crystal, space group, case, functional, remark, minimum Cu–S interatomic distance in charge state +1 [Å], "Δr(Cu) from the lattice site, q = +1 [Å]"
ordered GeSe0.75S0.25, P-1, "substitutional Cu impurity at the Ge site (Cu(Ge)), at the 2i position of the ordered alloy, a site surrounded by 1 S and 2 Se atoms at 2.53 Å on average", HSE06, this charge state isn't settled, 2.21, 0.86